First-principles data

Calculations on orthorhombic La2CoO4 with TM yield a net spin moment of 0.2 μB per atom.
With DFT-LDA, we obtain for the Sr3Co2O4Cl2(101) surface [No. 139] (3.8 Å film) a net spin moment of 0.5 μB per atom.